{"formula": "Tutton salt Rb₂Mn(SeO₄)₂·6H₂O", "xc": "r2SCAN+U", "mean atomic volume [Å3/atom]": 11.9}